rev-vdW-DF2 predicts that an ordered monolayer of the alcohol C8H18O (R-OH → RO* + ½ H2, R = octyl) on pristine Ta(110) (molecular coverage 4.35 nm⁻², 1 per periodic cell) has a number of gauche torsions along the tails, N_g of 0 per cell, an average number of bonds anchoring the adsorbate to the surface of 3 per molecule and an average O–Ta bond length (molecule–surface) of 2.22 Å. HISS predicts that an O vacancy near the interface of orthorhombic Hf0.5Zr0.5O2(100) on amorphous Al2O3 (5.9 Å into the orthorhombic Hf0.5Zr0.5O2 from interface 1, total charge 0, reaction: among the atoms of the O vacancy + H2, a step that breaks Zr-H and Hf-H and forms Hf-H) (remark: one path at one site in one model; not checked against measurements) has a FS energy referenced to the separated reactants, neutral site and gas-phase H2 of -1.22 eV.